First-principles data

Within AM05, the TiNi2Cu(100) surface [Pmmn] (thickness t = 4.2 Å) is found to have a work function of 4.38 eV.
The (100) surface of LaPdCuSn2 [P21/m] (9.1 Å film) was studied in r²SCAN, where its density of states within about 0.2 eV of the Fermi energy equals 0.604 states/eV per atom.
Within r²SCAN, Y3RhIn2Al3 [P-62m] is found to have a lattice parameter along the a axis of 7.173 angstrom, a cell length c of 4.406 angstrom, a ρ of 5.753 g/cm^3, a nearest-neighbor distance averaged over all atoms of 2.800 angstrom and a shortest interatomic distance d_min of 2.713 angstrom.
Within mBEEF, the GdCr2Si2(100) surface [I4/mmm] (thickness t = 5.7 Å) (remark: doubtful) is found to have a work function of 4.07 eV.
the CuGe(11-20) surface [P63/mmc] (thickness t = 11.3 Å) was studied in HSEsol+SOC, where its density of states within about 0.2 eV of the Fermi energy equals 0.314 states/eV per atom.
A Pb-for-Cu substitution in CuH6N2Br [C2/c] (site fraction 1/4) was studied in LDA, where its M_tot per cell equals 1 μ_B and its maximum spin magnetic moment on a single atom equals 0.608 μ_B.
A (001) film of MgPd2As (about 8 Å thick (on the ordered crystal's own axes)) was studied in HSE12s, where its work function equals 4.58 eV.
A two-dimensional (2D) nanosheet of YZnPS was studied in r²SCAN+D3(BJ)-ATM, where its electron affinity equals 5.01 eV.
Within r²SCAN, a neutral P interstitial in LaMnRuP2 [I-4m2] (25-atom cell) is found to have a density of states within about 0.4 eV of the Fermi energy of 0.577 states/eV per atom.
NiRhAgCu3 [I4/mmm] was studied in PBEsol, where its total magnetic moment per atom equals 0.12 μB per atom.
A Se-for-S substitution (site 2 of 3) in ordered GaTe0.625S0.375 [P3m1] (site fraction 1/9) was studied in r²SCAN+D3(BJ), where its lattice parameter along the a axis equals 3.908 angstrom, its cell length c equals 32.83 angstrom, its mean distance between the dopant and its 3 nearest neighbours equals 2.535 angstrom and its change in cell volume per atom equals 0.545 %.
Within PBEsol, Fe9Al2Ga [P-3m1] is found to have a B_0 of 183 GPa.
the CaYZn4(100) surface [Immm] (thickness t = 6.6 Å) was studied in PBEsol, where its work function equals 3.41 eV.
Nb5Ni4P4 [P-1] was studied in HSE06, where its density of states within about 0.4 eV of the Fermi energy equals 0.297 states/eV per atom.
ZrPd2Ag [P4/mmm] was studied in PBEsol+DMFT, where its calculated E_g equals 0.00 eV.
Within HSE06, the SrPdZnGe2(100) surface [I-4m2] (thickness t = 8.5 Å) (remark: doubtful) is found to have a work function of 3.82 eV.
Within SG4, Rb2K2CdP2 [R-3m] is found to have an electron band mass of 0.26 m0.
Pb substituting for Al (4-fold site) in theta-Al2O3 [C2/m] (1 in 16) was studied in PBEsol (remark: doubtful: the cell isn't fully relaxed), where its calculated largest gap near E_F equals 2.273 eV and its calculated gap between the highest occupied and lowest unoccupied levels equals 0.023 eV. Experimentally, undoped Al2O3 (θ, C2/m) has a band gap of 7.4 eV.
K3Rb5Pd4S4Se4 [P1] was studied in MACE-MPA-0+D3(BJ) (machine-learned potential), where its heat of formation equals -0.95 eV per atom.
A Ge-for-Ga substitution in ordered Sc0.75Ga0.25N [C2/m] (site fraction 1/4) was studied in SevenNet-l3i5 (machine-learned potential), where its substitution energy equals 0.95 eV.
Within HSE12, a neutral H interstitial defect in MoSn2 [I4/mcm] (supercell of 24 atoms) is found to have a density of states within about 0.4 eV of the Fermi energy of 0.232 states/eV per atom.
In4Sc2Ag5Pd [I4mm] was studied in MACE-MPA-0 (machine-learned potential) (remark: doubtful: it relaxed to a cell whose proportions differ from the given one's by over 8%), where its atomic volume equals 20.2 Å3/atom.
the SrMg2Pt(001) surface [Cmcm] (thickness t = 12.2 Å) was studied in r²SCAN, where its nearest-neighbor distance averaged over all atoms equals 2.828 angstrom, its slab thickness between the outermost nuclei equals 11.03 angstrom and its shortest interatomic distance d_min equals 2.690 angstrom.
the Y6Ru5Ag(001) surface [Immm] (thickness t = 14.3 Å) was studied in r²SCAN, where its density of states within about 0.2 eV of the Fermi energy equals 0.724 states/eV per atom.
Within DD-PBE0, bridgmanite (magnesium metasilicate) is found to have a calculated largest gap near E_F of 9.521 eV and a calculated gap between the highest occupied and lowest unoccupied levels of 9.521 eV. Experiment gives MgSiO3 (enstatite, Pbca) a band gap of 8.8 eV (300 K, normal-incidence specular reflectance).
Within HSE06, a Pb-for-Ga substitution (6-fold site) in Y3Cu2Ga9 [C2/m] (site fraction 1/18) is found to have a density of states within about 0.4 eV of the Fermi energy of 0.254 states/eV per atom.
Within BEEF-vdW, SrMnTeO6 [P312] is found to have a m_h* (harmonic average over directions) of 3.265 m0 and a maximum spin magnetic moment on a single atom of 2.708 μ_B.
Within PBEsol, the ordered Rb0.5K0.5C(010) surface [Pnma] (thickness t = 11.4 Å) is found to have an IP of 3.49 eV.
Within r²SCAN, the (010) surface of MgPb2SSe2 [Imm2] (5.9 Å film) is found to have a surface energy per unit area of 0.14 J m⁻².
Within r²SCAN, a neutral As-site vacancy (site 3 of 4) in In5AlAs6 [R3] (supercell of 48 atoms) is found to have an average outward displacement of the defect's nearest neighbors of -0.222 angstrom and a maximum host-atom displacement Δr_max of 0.457 angstrom.
Within PBEsol, Ti4GaC2As [P-6m2] is found to have a B_0 of 162 GPa.
Within HSE06+D3, a two-dimensional (2D) nanosheet of alpha-magnesium chloride [R-3m] (4-layer slab) is found to have a calculated smallest direct gap of 7.199 eV. Measurements on bulk MgCl2 (R-3m) find a band gap of 9.2 eV.